DFT results

compound, space group, system, functional, remark, result
gas-phase dissociative ionization e⁻ + MgCl(NMe2) → MgCl⁺ + NMe2 + 2 e⁻, -, -, PBE0-D3(BJ)//ωB97X-D3(BJ), not checked against measurements, thermochemical threshold energy at 0 K 10.45 eV
aqueous cleavage of the Si-O bond of SiF2-O in the ring SiF2O(SiH2O) (a cluster model of strained SiO2) by water, -, "3 additional explicit water molecules, pure water, associative mechanism", PBE0-D3(BJ)/SMD//B3LYP-D4, this method missed its lab check, "Gibbs energy of the reactant complex relative to the separated reactants (25 °C) 23.9 kJ/mol; Gibbs energy of the first intermediate relative to the separated reactants (adduct, 25 °C) -35.7 kJ/mol; Gibbs energy of the second intermediate relative to the separated reactants (adduct, 25 °C) -42.8 kJ/mol; Gibbs energy of the product complex relative to the separated reactants (25 °C) -114.2 kJ/mol"
antipolar o-ZrO₂ (Pbca) with 12.5% of cation sites occupied by Lu and 12.5% by Ta, -, "fully relaxed, single Zr₂₄Lu₄Ta₄O₆₄ SQS", r²SCAN, not checked against measurements, energy relative to the polar Pca21 phase -10.0 meV per formula unit
"hydroxylated α-cristobalite SiO₂(101) (single silanols, 4.9 OH/nm²)", -, "reaction O-H* + SiH2I2 → O-SiHI2* + H2 (first ligand exchange), cell area 1.63 nm²", r2SCAN+rVV10, -, "calculated gap of the thin slab with its surface states (before the step) 6.71 eV; calculated gap of the thin slab with its surface states (at the transition state) 4.14 eV; calculated gap of the thin slab with its surface states (after the step, with any gaseous product gone) 4.94 eV"
breakdown of CHNC already adsorbed on ruthenium (0001) into CH* and CN*, -, -, rev-vdW-DF2, not checked against measurements, reaction energy (each species adsorbed separately) -0.89 eV
SiF2I2 adsorbed on Si-terminated NbSi2(10-12), -, -, detailed balance with unit sticking on r2SCAN+rVV10//rev-vdW-DF2, the same calculation in rev-vdW-DF2 missed its lab check on binding energies, log10 of the desorption rate constant in s⁻¹ (200 °C) 11.9; log10 of the desorption rate constant in s⁻¹ (300 °C) 12.7; log10 of the desorption rate constant in s⁻¹ (400 °C) 13.2
single Ru adatom on Cu(100) with Pb in a quarter of its top layer, -, -, r2SCAN+rVV10, "the adatom is metastable, as it's lower once it enters or rearranges the surface; the added element's arrangement is assumed", distance to the nearest Cu atom (at its lowest site) 2.39 Å; height above the clean surface's outermost atom (at its lowest site) 0.91 Å; Bader charge (at its lowest site) -0.08 e; magnitude of its Hirshfeld spin moment (at its lowest site) 2.09 μB
amorphous Al₂O₃ with 7.2×10¹⁴ OH/cm², -, "reaction [C2H5O]* + MoO2Cl2 → Cl* + [C2H5O]MoO2Cl at a full inhibitor layer of ethanol (bound by EtOH + OH* → C2H5O* + H2O; 5.4 per nm²), less one molecule per cell,, lateral cell area 1.11 nm², under 10 Pa of gas", transition-state theory on HSE06-D3(BJ)//r2SCAN+rVV10, not checked against measurements; one patch of a glass that a learned potential made; the slab has a lower form; with estimated vibrations, Arrhenius activation energy of the reaction from the adsorbed state (400 °C) 0.46 eV; log10 of the rate constant of the reaction from the adsorbed state in s⁻¹ (400 °C) 10.0; log10 of the reverse rate constant in s⁻¹ (400 °C) 10.3; log10 of the reaction probability per collision (400 °C) -1.4
WSi₂, "I4/mmm, tetragonal", "Co diffusion by exchange with a vacancy, substitutional on the W site, paired with a W vacancy, chemical potentials limited by the elemental phases or spontaneous vacancy formation, competing compounds neglected", PBEsol on r2SCAN geometries, the same calculation in r2SCAN missed its lab check; may not be converged with the cell's size; an upper bound; diffusion in real samples may be far faster, activation energy of diffusion with equilibrium vacancies (W-rich) 9.40 eV; activation energy of diffusion with equilibrium vacancies (Si-rich) 8.06 eV
"aniline adsorbed on hydroxylated monoclinic HfO2(001), with 7.6 bridging OH per nm²", -, "coverage 0.95 × 10¹⁴ cm⁻², molecular state", r2SCAN+rVV10, not checked against measurements, adsorption energy (negative if bound) -1.29 eV
Al, "Fm3̄m, cubic", rhodium replacing aluminum at the intrinsic stacking fault on the (111) plane, r2SCAN (VASP), not checked against measurements; the reference site may not be converged, "segregation energy (on the site nearest the fault plane, negative if bound) 0.075 eV; segregation energy (on the lowest site near the fault, negative if bound) -0.060 eV"
reaction HI* + O* → OH* + I* on Si-terminated hexagonal MoSi2(10-11), -, -, RPBE//rev-vdW-DF2, -, activation barrier from the separately adsorbed reactants 0.16 eV
CH₃NH* → CH₂NH* + H* on Mo(321), -, -, RPBE//rev-vdW-DF2, -, activation barrier from the adsorbed reactant 0.60 eV
wurtzite AlN with Sc on 50% of the cation sites, -, "(0001) film at 0% biaxial strain, one quasi-random Al24Sc24N48 cell", r2SCAN+rVV10, -, mean Born effective charge of Al (perpendicular to c) 2.70 e; mean Born effective charge of Al (along c) 2.88 e; mean Born effective charge of Sc (perpendicular to c) 3.04 e; mean Born effective charge of Sc (along c) 3.32 e; mean Born effective charge of N (perpendicular to c) -2.87 e; mean Born effective charge of N (along c) -3.10 e
β-Ga₂O₃, "C2/m, monoclinic", "Ge_Ga center, tetrahedral Ga position, defect charge +1, defect conc. 1E20/cm³, carrier–phonon scattering omitted", r2SCAN + T-matrix and Boltzmann transport, this method missed its lab check on dopants that give free carriers; the defect's scattering is probably a little low, mean phonon-defect scattering rate from the force-constant change alone (1.5 THz) 0.18 ns⁻¹; mean phonon-defect scattering rate from the force-constant change alone (2 THz) 1.1 ns⁻¹; mean phonon-defect scattering rate from the force-constant change alone (3 THz) 5.4 ns⁻¹; mean phonon-defect scattering rate from the force-constant change alone (4 THz) 20 ns⁻¹; mean phonon-defect scattering rate from the force-constant change alone (6 THz) 19 ns⁻¹
N2 adsorbed on Si-terminated C54-TiSi2(111), -, -, rev-vdW-DF2, this method missed its lab check on binding energies, harmonic free energy of adsorption at 10 Pa (200 °C) 0.76 eV; harmonic free energy of adsorption at 10 Pa (300 °C) 0.98 eV; harmonic free energy of adsorption at 10 Pa (400 °C) 1.20 eV
the gas-phase reaction MoHCl3 → MoCl2 + HCl, -, -, CCSD(T)//PBE0-D3(BJ), not checked against measurements, reaction enthalpy at 298 K 190.9 kJ/mol
IrTe2, P-3m1, -, RPBE + Boltzmann transport with electron-phonon scattering, "the same calculation in r2SCAN missed its lab check; without dispersion, so weakly bound layers or chains may lie too far apart", "phonon-limited resistivity at 295 K (along a) 58.8 μΩ cm; phonon-limited resistivity at 295 K (along c) 131 μΩ cm; phonon-limited resistivity at 295 K (from the conductivity's mean over directions) 72.1 μΩ cm; electron mean free path at 295 K, as ρλ over the phonon-limited resistivity 2.08 nm"
180° domain boundary on (112̄0) in wurtzite LiI, -, armchair boundary between domains of opposite polarity, r²SCAN, not checked against measurements, wall energy 27.1 mJ/m²; barrier for the whole wall to move one step 29.5 mJ/m²; change in polarization across the wall 43.9 μC/cm²
TiB2, P6/mmm, "Ag on Ti's site, rich limits set by the pure elements or spontaneous vacancies, ignoring other compounds", r²SCAN, not checked against measurements; may not be converged with the cell's size, "solution energy (Ti-rich, Ag from bulk Ag) 6.97 eV; solution energy (B-rich, Ag from bulk Ag) 3.60 eV"
an extra Cu atom in amorphous La2Si2O7, -, "charge +1, mean over cells", DD-PBE0 on r2SCAN geometries, not checked against measurements; a learned potential made the glass; a lower path may be missing, barrier to migrate 10 Å from its lowest site 1.56 eV
V_O in TaN(001)/a-HfO₂/TaN(001) with 4.8 additional O/nm², -, "distance to the outermost electrode plane 4.1 Å, interface 1, in am-HfO₂, coordination 3 Hf, sheet density 8.0×10¹³ cm⁻²", r²SCAN, one site in one model; includes a wider rearrangement of the stack; only its sign was checked against measurements, shift of the electron barrier (positive if the effective work function rises) -0.25 eV
Al₃Ni, "Pnma, orthorhombic", Al-rich by 0.2 at.%, PBEsol + transition-state theory with r2SCAN vibrations, the same calculation in r2SCAN missed its lab check on diffusion in compounds; leaves out a mechanism that could be faster; a lower path may exist, Arrhenius activation energy at 300 °C of the net-transport (not tracer) diffusivity of Ni (along b) 2.28 eV; log10 of the net-transport (not tracer) diffusivity of Ni in cm²/s at 100 °C (along b) -33.2; log10 of the net-transport (not tracer) diffusivity of Ni in cm²/s at 300 °C (along b) -22.5; log10 of the net-transport (not tracer) diffusivity of Ni in cm²/s at 400 °C (along b) -19.5
ionization of [MoF(H₂O)₅]²⁺ in water to H⁺ and the conjugate base [MoF(OH)(H₂O)₄]⁺, -, -, r2SCAN-D4/SMD//B3LYP-D4 with no outer waters and a literature proton hydration energy, the same calculation in ωB97M-V/SMD missed its lab check; the method's mean absolute error on like measurements is 4.0 log units, pKa at 25 °C 1.9
hexagonal GaN, -, "Fe_Ga–Vac_N center, charge +2, spin 2, about Cs symmetry, nucleus: Ga with 3 N at 1.87 to 1.88 Å, 3.66 Å from the atom with the most spin", r2SCAN on HSE06 geometries, the isotropic part lacks core polarization; in a test radical the isotropic part was over 25% off the all-electron value, isotropic ⁶⁹Ga hyperfine coupling a 3.98 MHz; axial ⁶⁹Ga hyperfine coupling b (A∥ = a + 2b) -1.36 MHz
gas-phase reaction La(OH)3 → La(OH)2 + OH, -, -, a collision-limit estimate on ωB97M(2)//PBE0-D3(BJ), not checked against measurements, log10 of an upper bound on the high-pressure rate constant in s⁻¹ (200 °C) -37.9; log10 of an upper bound on the high-pressure rate constant in s⁻¹ (300 °C) -28.3; log10 of an upper bound on the high-pressure rate constant in s⁻¹ (400 °C) -21.5
the gas-phase reaction SiMe3(OEt) + HF → SiMe3F + EtOH, -, -, PBE0-D3(BJ), not checked against measurements; the barrier from the reactants' complex may be much higher, "activation enthalpy at 298 K (one step, from separated reactants) 66.3 kJ/mol; activation entropy at 298 K and 1 bar (one step, from separated reactants) -151 J/(mol K)"
"amorphous WO₃ with an OH density of 4.1 nm⁻², as a model of native W oxide", -, "tetrakis(dimethylamido)hafnium adsorbed on a full inhibitor layer of acetic acid (bound by AcOH + OH* → C2H3O2* + H2O; 3.4 per nm²), less one molecule per cell,, surface cell area 1.46 nm²", transition-state theory on rev-vdW-DF2//r2SCAN+rVV10, not checked against measurements; one patch of a glass that a learned potential made; with estimated vibrations, Arrhenius activation energy of molecular desorption (250 °C) 1.18 eV; log10 of the rate constant of molecular desorption in s⁻¹ (150 °C) 8.4; log10 of the rate constant of molecular desorption in s⁻¹ (250 °C) 11.1; log10 of the rate constant of molecular desorption in s⁻¹ (350 °C) 12.9
Nb₂N, "P3̄1m, trigonal", "W impurity, chemical potentials bounded by the elemental phases or spontaneous vacancy formation, competing compounds not considered", RPBE on r2SCAN geometries, the same calculation in r2SCAN missed its lab check, "equilibrium activation energy of diffusion by Nb vacancies, from its most stable site (Nb-rich) 5.90 eV; equilibrium activation energy of diffusion by Nb vacancies, from its most stable site (N-rich) 4.68 eV"
"In-Ga-Zn oxide (amorphous, 1:1:2 metal atomic ratio)", -, "O atom (bonded to 2 In, 1 Ga and 1 Zn at 1.86 to 2.23 Å), no defects, quench #5", r²SCAN, "such values missed their lab check; a learned potential made the glass; the sign means little, as η is near 1", quadrupole coupling C_Q of ¹⁷O 2.61 MHz; field-gradient asymmetry η 0.98
CHC(ads) → C2(ads) + H(ads) on IrAl(110) with mixed Al/Ir termination, -, -, r2SCAN+rVV10//rev-vdW-DF2, the same calculation in rev-vdW-DF2 missed its lab check, activation barrier from the adsorbed reactant 1.07 eV
the gas-phase reaction SeMeCl → SeMe + Cl, -, -, a collision-limit estimate on ωB97M-V//PBE0-D3(BJ), not checked against measurements, log10 of an upper bound on the high-pressure rate constant in s⁻¹ (200 °C) -12.4; log10 of an upper bound on the high-pressure rate constant in s⁻¹ (300 °C) -7.4; log10 of an upper bound on the high-pressure rate constant in s⁻¹ (400 °C) -4.0